Computed values

* K<sub>2</sub>NaInAs<sub>2</sub> (space group #72), temperature: 300, doping: 20: scattering in proportion to the density of states in r2SCAN with spin-orbit coupling Seebeck coefficient at 300 K and an electron concentration of 10²⁰ cm⁻³ with a scattering rate proportional to the density of states 17 uV/K, S (p = 10²⁰ cm⁻³, T = 300 K, τ⁻¹ ∝ DOS) 126 uV/K
* LiTaIr<sub>2</sub> (space group #225), temperature: 300, doping: 20: scattering in proportion to the density of states in r2SCAN with spin-orbit coupling Seebeck coefficient at 300 K and an electron concentration of 10²⁰ cm⁻³ with a scattering rate proportional to the density of states -2 uV/K, S (p = 10²⁰ cm⁻³, T = 300 K, τ⁻¹ ∝ DOS) 47 uV/K